Within DFT-PBEsol, cubic Fe3VN4 in P-43m is found to have an atomic volume of 9.4 Å³ per atom.

Within DFT-r2SCAN, rhombohedral Mn2Ga6P in R-3m is found to have an atomic volume of 18.7 Å³ per atom.

Within r²SCAN+rVV10, monoclinic CuInSn2SiN4 in P21/c is found to have an atomic volume of 14.2 Å³ per atom.

Within r²SCAN+rVV10, orthorhombic Hf2SiN4 in Pca21 is found to have an atomic volume of 12.0 Å³ per atom.